Calculated properties

Crystal & Symmetry & System & Theory & Remark & Result \\
\hline
RuZrN$_{2}$ & C2/m, No. 12 & - & DFT (r2SCAN) & - & mean atomic volume 10.7 A^3/atom \\
C$_{4}$H$_{20}$Cl$_{6}$Ir$_{2}$O$_{6}$ & P-1, No. 2 & +3% uniaxial strain along [100] & HSE06+D3 & - & longest C–neighbour distance in the first coordination sphere 1.091 angstrom; ⟨ε$_{⊥}$⟩ -0.601 % \\
CaV2O6 & C2/m & +2.4% biaxial strain in the (001) plane & PBEsol+DMFT & - & largest local d moment surviving at long times in the paramagnet 0.041 Bohr magnetons; maximum instantaneous local moment of a d shell 1.464 Bohr magnetons \\
Sc$_{3}$CoRh$_{2}$Pt$_{6}$ & C2/m, No. 12 & -3.6% biaxial strain in the (001) plane, other dimensions held & DFT (r2SCAN) & doubtful & strain energy E$_{s}$ 68.73 meV atom⁻¹ \\
ErIrSi$_{3}$ & I4mm, No. 107 & -0.8% uniaxial strain along [001] & DFT (r2SCAN) & - & density of states within about 0.2 eV of the Fermi energy 1.105 states/eV per atom; spin polarization around the Fermi energy -78.93 %; highest spin magnetic moment among all atomic sites 2.568 Bohr magnetons; strain energy E$_{s}$ 0.650 meV atom⁻¹; σ (uniaxial, tension positive) -1.473 GPa \\
ZrAg$_{2}$Ga & Fm-3m, No. 225 & - & DFT (r2SCAN) & - & lowest Γ-point phonon frequency excluding acoustic modes (imaginary reported as negative) 113.2 cm-1 \\
LaOH & F-43m, No. 216 & - & vdW-DF3-opt1 & - & mean atomic volume 15.0 A^3/atom \\
RaSr$_{2}$RhO$_{5}$ & Immm, No. 71 & - & r²SCAN+rVV10 & doubtful: the average over energy may be far from the value at the Fermi level itself, and can even change the other way & density of states within about 0.2 eV of the Fermi energy 0.484 states/eV per atom \\
CsCl-type NiMn & - & -0.5% biaxial strain in the (001) plane & PBEsol+DMFT & - & largest local d moment surviving at long times in the paramagnet 3.529 Bohr magnetons; maximum instantaneous local moment of a d shell 3.682 Bohr magnetons \\
VCrP & P-31m, No. 162 & - & SevenNet-l3i5 (machine-learned potential) & doubtful: it relaxed to a cell whose proportions differ from the given one's by over 8%; without LO-TO splitting & maximum zone-center phonon frequency (no LO-TO splitting) 587 cm-1 \\
Fe$_{5}$Sn & Cmmm, No. 65 & - & WC & - & density of states within about 0.2 eV of the Fermi energy 0.947 states/eV per atom; spin polarization around the Fermi energy -36.36 %; highest spin magnetic moment among all atomic sites 2.550 Bohr magnetons \\
C$_{7}$H$_{16}$F$_{3}$NO$_{3}$S & P-1, No. 2 & at 0.5 GPa & DD-RSH-CAM & - & theoretical E$_{g}$ (direct) 11.57 eV \\
CdScPdNi & P4$_{2}$/mmc, No. 131 & - & DFT (r2SCAN) & - & mean atomic volume 16.3 A^3/atom \\
LaIrPb$_{2}$ & Cmcm, No. 63 & - & r²SCAN+rVV10+SOC & - & density of states within about 0.2 eV of the Fermi energy 0.517 states/eV per atom \\
ordered RbMg$_{0.5}$Cd$_{0.5}$F$_{3}$ & Fm-3m, No. 225 & +2% biaxial strain in the (001) plane & PBEsol+D3 & doubtful & hole effective mass m$_{h}$* harmonically averaged over directions 3.247 m₀ \\
Cu$_{8}$Ga & I4/mmm, No. 139 & - & hybrid DFT (HSE06) & - & mean atomic volume 12.3 A^3/atom \\